Calculated properties

1. perovskite CaZrO3, stress-free, space group Pnma, pseudocubic axes a ≤ b ≤ c, single domain at 0 K and fixed strain: r2SCAN+rVV10 with PBEsol's Born charges and ε∞ (remark: not checked against measurements) εr along a between E = −1 and +1 MV/cm 49.1, dielectric polarisation induced along a by a 1 MV cm⁻¹ field 4.26 μC/cm2, a-axis stored energy density U at 1 MV/cm 2.11 J/cm³
2. Si32C16O48H32 model of organosilicate glass (SiCOH) in which one bridge in four is CH2, one H2O molecule: transition-state theory on r2SCAN on r2SCAN+rVV10 geometries (remark: not checked against measurements; the glass is a bond-switching model; may hold only below about 10^4 Pa; uncertain by an order of magnitude or more; a real film may be far more permeable) median log10 gas permeability over 5 cells (mol·m⁻¹·s⁻¹·Pa⁻¹, dilute limit, 25 °C) -19.3
3. reaction RhCp(CO)2(g) + 2 AlH3(N(CH3)3)(g) → RhAl(s) + AlCp(g) + 2 N(CH3)3(g) + 2 CO(g) + 3 H2(g): ωB97M-V with measured sublimation enthalpies and rev-vdW-DF2's formation energy of the solid (remark: this method missed its lab check) enthalpy of reaction at 298 K -0.97 eV
4. monoclinic gallium sesquioxide, complex of a substitutional C impurity at the O site and H in an interstitial position (C_O–H_i), lowest-energy structure taken separately for each charge: hybrid DFT (HSE06) (remark: its two charges lie on unlike sites or axes; a charge isn't stable at this strain; not checked against measurements) defect level E(+1/-1) − Ev, (001) biaxial strain of -2% 2.464 eV
5. a-TiO2 with an OH site density of 4.1 sites/nm², bis(ethylcyclopentadienyl)ruthenium adsorbed on a full inhibitor layer of pyridine (bound by pyridine + H* → C5H6N*; 1.4 per nm²), less one molecule per cell,, in-plane cell area 1.46 nm²: r2SCAN+rVV10 (remark: one patch of a glass that a learned potential made) shortest carbon–titanium distance, from the molecule to the surface 3.22 angstrom, Ru height of the precursor above the pristine layer's top heavy atom 2.3 angstrom, total Bader charge of the adsorbed molecule 0.05 e
6. gaseous GaMe2(OPh), name: dimethyl(phenoxo)gallium: ωB97M-V//ωB97X-D3(BJ) Ga(4p) character of the attached electron's orbital at the anion's equilibrium geometry 45 %, Ga(4s) character of the attached electron's orbital at the anion's equilibrium geometry 20 %, C(2p) character of the attached electron's orbital at the anion's equilibrium geometry 12 %, H(1s) character of the attached electron's orbital at the anion's equilibrium geometry 6 %, O(2p) character of the attached electron's orbital at the anion's equilibrium geometry 4 %, residual weight of the relaxed anion's extra-electron orbital after projecting out the occupied free-atom shells 10 %
7. Er-doped wurtzite AlN with Er on 33.3% of cation sites, zero pressure, one Al32Er16N48 SQS: hybrid DFT (HSE06) static dielectric tensor component ε11 = ε22 at constant strain (3 ∥ c) 9.66, low-frequency dielectric constant for E ∥ c, clamped cell 12.89
8. reaction MoI* + H* → Mo* + HI* on Si-terminated hexagonal MoSi2(10-11): r2SCAN+rVV10//rev-vdW-DF2 (remark: this method puts whole depositions too far uphill) ΔE_rxn (species adsorbed separately) 2.77 eV
9. near-interfacial V_O in an amorphous HfO2/InGaZn4O7 bilayer, both layers amorphous, layer: amorphous HfO2, distance from interface 2: 4.3 Å, bonded atoms: 4 Hf: TASK (remark: one site in one model; shallow levels aren't counted; a lower structure may be missing) equilibrium charge state over the entire bandgap of amorphous InGaZn4O7 2 e
10. Ca3Au4 (R-3): DFT (r2SCAN) lattice parameter a (hexagonal setting) 13.780 angstrom, hexagonal lattice constant c 5.918 angstrom
11. gas-phase reaction Hf(CH3O)(MeCp)2(CH3) + C6H5OH → Hf(OC6H5)(CH3O)(MeCp)(CH3) + MeCpH, second reactant: a molecular model of a phenolic hydroxyl; surface modeled: an oxidised carbon mask, or a resist; MeCpH: 1-methylcyclopentadiene: transition-state theory with Eckart tunneling on r2SCAN-D4//ωB97X-D3(BJ) (remark: not checked against measurements; part of the path wasn't followed, so the barrier may be higher) decadic logarithm of the reaction rate constant in cm³ per molecule per second at 100 °C in the high-pressure limit -20.9, decadic logarithm of the reaction rate constant in cm³ per molecule per second at 200 °C in the high-pressure limit -20.0, decadic logarithm of the reaction rate constant in cm³ per molecule per second at 300 °C in the high-pressure limit -19.4, decadic logarithm of the reaction rate constant in cm³ per molecule per second at 400 °C in the high-pressure limit -18.9
12. amorphous Al2O3 between TiN(001) electrodes with 5.2 more O per nm², Ti atom (bonded to 2 O at 1.87 to 2.19 Å and 4 N at 2.05 to 2.21 Å; bonded to the added O; in the electrode's outer plane) at O on N's site (in the electrode's outer plane) in a stack: LAK ΔSCF on r2SCAN geometries (remark: atoms' shifts narrowly missed their lab check; one small model of the interface; the stack has a lower, rebuilt form) Fermi-level-referenced Ti 2p3/2 binding energy (calibrated with one measured line) 455.90 eV, shift in the titanium 2p binding energy from its average in the interior of the electrode in the structure without the defect 0.99 eV
13. a single Mo adatom at a close-packed step of Mo(110): RPBE E(step foot) − E(terrace) -0.465 eV
14. vacancy-compensated ZB Ga0.75Sc0.25N (4.17% of cation sites and 4.17% of N sites vacant), zero pressure, one Ga34Sc12N46 SQS: r2SCAN+rVV10 ECN of Sc 3.9, average bond distance of Sc to its bonded neighbors 2.068 angstrom, ECN of Ga 3.8, average bond distance of Ga to its bonded neighbors 1.946 angstrom, ECN of N 3.8, average bond distance of N to its bonded neighbors 1.970 angstrom
15. third transition state in the aqueous cleavage of the Ge-Ge bond of GeHF2-GeH3 (a cluster model of germanium) by HF2⁻, 3 further explicit waters, etchant at 1 mol/L, associative path; at this point: Ge-Ge breaks: ωB97M-V/SMD//B3LYP-D4 Ge-Ge Wiberg bond order (bond to the leaving group) 0.20, intrinsic atomic orbital (IAO) charge on the Ge center 1.56 e, IAO charge on the leaving Ge -0.32 e
16. wurtzite Al0.67Sc0.33N with Ca on 8.33% of the cation sites and Si on 8.33% of the cation sites, stress-free, one quasi-random Al24Sc16Si4Ca4N48 cell, single domain: DFT-PBEsol (remark: not checked against measurements) e33 2.80 C m⁻², e31 -0.65 C m⁻², e15 -0.27 C m⁻², thin-film piezoelectric stress constant e31,f (clamped) -2.81 C m⁻²